Q: What does r2SCAN give for O3-potassium chromium disulfide?
A: The average vibrational frequency of the potassium atoms is 135 cm-1, the average vibrational frequency of the chromium atoms is 224 cm-1 and the average vibrational frequency of the sulfur atoms is 249 cm-1.

Task: estimate the r2SCAN result for ZnBaPF (No. 129).
Answer: average vibrational frequency of the barium atoms 101 cm-1, average vibrational frequency of the zinc atoms 127 cm-1, average vibrational frequency of the phosphorus atoms 236 cm-1 and average vibrational frequency of the fluorine atoms 237 cm-1

Task: estimate the r2SCAN result for FeCo3Al4 (P4/mmm).
Answer: average vibrational frequency of the iron atoms 210 cm-1, average vibrational frequency of the cobalt atoms 231 cm-1 and average vibrational frequency of the aluminum atoms 326 cm-1

Task: estimate the r2SCAN result for CaCuGeO4·H2O (P21/c).
Answer: average vibrational frequency of the calcium atoms 228 cm-1, average vibrational frequency of the copper atoms 218 cm-1, average vibrational frequency of the germanium atoms 294 cm-1, average vibrational frequency of the oxygen atoms 444 cm-1 and average vibrational frequency of the hydrogen atoms 1670 cm-1